ZrGeSi4N8 (C2/m), neutral Zr vacancy, 56-atom cell
functional: PW91
remark: doubtful: the moment doesn't fit the electron count, so bands are partly filled on this k-mesh
calculated largest eigenvalue gap in the neighborhood of the Fermi level: 0.849 eV
calculated energy gap between occupied and unoccupied states: 0.000 eV